C at the Σ5 (210)[001] symmetric tilt grain boundary in bcc W, 1.11 solute atoms per nm² by RPBE (remark: the same calculation in r2SCAN missed its lab check) -> min. E_seg, E(most stable segregation site) − E(most stable site in bulk W) -2.61 eV